DFT results

Ti4N5 (space group I4/m), slab: large; RPBE (remark: +0.34 eV on another face); DFT-RPBE ΔΔE_ads(H − Cl): -0.03 eV